Calculated properties

formula; space group; theory; volume [Å³ per atom]
orthorhombic Ba2CuPdSn6; Amm2; rev-vdW-DF2; 28.3